With DFT-r2SCAN, we obtain for V<sub>3</sub>W<sub>3</sub>Mo [P-1, no. 2] a density of states N(E) averaged over approximately E<sub>F</sub> ± 0.4 eV of 0.739 states/eV per atom. With DFT-HSE06, we obtain for the Cd<sub>Mg</sub> defect (site 2 of 3) in BaCa<sub>2</sub>Mg<sub>9</sub> [C2/m, no. 12] (1/27 substitution) a density of states N(E) averaged over approximately E<sub>F</sub> ± 0.4 eV of 0.518 states/eV per atom. With HSEsol, we obtain for Pt<sub>5</sub>SbSi [P4/mmm, no. 123] a density of states N(E) averaged over approximately E<sub>F</sub> ± 0.4 eV of 0.327 states/eV per atom. With DFT-r2SCAN, we obtain for the Ga<sub>As</sub> defect in Hf<sub>4</sub>IrAs [P4/mcc, no. 124] (1/4 substitution) a density of states N(E) averaged over approximately E<sub>F</sub> ± 0.4 eV of 0.859 states/eV per atom.